1. H-terminated Si(001)-(2×1) except at the reaction site, reaction Si3H8(g) → Si2H5* + SiH3* (dissociative adsorption; Si2H5 goes to the Si atom and SiH3 to the Ge atom) at neighbouring atoms of two dimers in one row (bare Si and bare Ge), cell cross-section 2.36 nm² parallel to the surface: RPBE//r²SCAN+rVV10 (remark: not checked against measurements) E_ads before reaction (negative = bound) 0.06 eV, energy of the product relative to the separated reactants -1.57 eV
2. hydroxylated α-cristobalite SiO2(101) surface with a single-silanol density of 4.9 OH/nm², etch step (*NH)3SiF + H2O(g) → (*NH)2SiF(OH) + *NH2 (H2O breaking the Si-N back bond; NH in place of three of the site's O neighbours), simulation cell with a 1.63 nm² cross-section parallel to the surface: ωB97M-V//r²SCAN+rVV10 (remark: not checked against measurements) E_ads before reaction (negative = bound) -0.67 eV, E(product) − E(separated reactants) -0.06 eV, reaction energy relative to the separated reactants, at the most favorable site found -0.51 eV
3. clean Si(001)-(2×1) surface, reaction SiH4(g) → SiH3* + H* (dissociative adsorption) at the two atoms of one dimer (bare Si and bare Si), cell cross-section 2.36 nm² parallel to the surface: RPBE//r²SCAN+rVV10 (remark: not checked against measurements) E_ads before reaction (negative = bound) 0.01 eV, energy of the product relative to the separated reactants -1.65 eV
4. GaN(10-10) clean surface, reaction HfCl4 → HfCl3* + Cl* (dissociative adsorption), cell cross-section 0.99 nm² parallel to the surface: HSE06-D3(BJ)//r²SCAN+rVV10 (remark: not checked against measurements) E_ads before reaction (negative = bound) -4.37 eV, energy of the product relative to the separated reactants -4.04 eV
5. slab of Ge(110) whose top-layer atoms are each capped with one H, etch step (*Ge)(*GeH)2GeH + HF(g) → (*GeH)2GeHF + *GeH (HF breaking the Ge-Ge back bond), computational cell spanning 1.36 nm² in the surface plane: rev-vdW-DF2//r²SCAN+rVV10 (remark: not checked against measurements) adsorption energy E_ads before reaction (negative = exothermic) -0.13 eV, E(product) − E(separated reactants) 0.18 eV
6. 4H-SiC(0001), with one OH on each top Si atom, reaction O-H* + Hf(NMe2)4 → O-Hf(NMe2)3* + HNMe2 (first ligand exchange), cell cross-section 0.98 nm² parallel to the surface: HSE06-D3(BJ)//r²SCAN+rVV10 (remark: not checked against measurements; on the hexagonally stacked one of this polytype's two terraces) E_ads before reaction (negative = bound) -0.85 eV, energy of reaction from isolated reactants to isolated products, at the best site identified -2.03 eV
7. fluorinated monoclinic ZrO2(-111), with 18.0 F per nm², ligand transfer F* + AlCl(CH3)2 → Cl* + AlF(CH3)2, which hands Cl to a top Zr atom (originally bonded to 5 F and 3 O), 1.33 nm² cell: RPBE//r²SCAN+rVV10 (remark: not checked against measurements; the starting site has a lower form; the surface is metastable, as it has a lower form) E_ads before reaction (negative = bound) -0.04 eV, reaction energy with products still adsorbed, relative to the separated reactants 0.26 eV, overall reaction energy for the lowest-energy surface structure found, separated reactants to separated products 0.34 eV
8. AlN(10-10) with all outermost Al and N atoms singly capped by F and H respectively, etch step *NH + HBr(g) → Br (on 1 Al) + *NH-H (HBr splitting its H-Br bond), computational cell spanning 0.93 nm² in the surface plane: HSE06-D3(BJ)//r²SCAN+rVV10 (remark: not checked against measurements) adsorption energy E_ads before reaction (negative = exothermic) -0.46 eV, E(product) − E(separated reactants) 1.57 eV